Computed values

Task: estimate the EAM (force field) result for Ni2Fe (No. 63).
Answer: volume per atom 11 Å3/atom